Ti5PtZn2(100) surface [I4/mmm], film thickness 7.6 Å by r²SCAN (remark: doubtful: it includes the strain energy of another functional's geometry) -> surface energy per unit area 1.9 J m-2
GdSeO3Cl [Pnma], (010) surface, 3.5 Å film by BEEF-vdW (remark: doubtful: it includes the strain energy of another functional's geometry) -> surface energy per unit area 0.4 J m-2
BaGa(100) surface [I4/mmm], film thickness 11.0 Å by SevenNet-0 (machine-learned potential) -> surface energy per unit area 0.4 J m-2
Ag5Al6(100) surface [C2/m], film thickness 9.3 Å by HSE (remark: doubtful: it includes the strain energy of another functional's geometry) -> surface energy per unit area 0.8 J m-2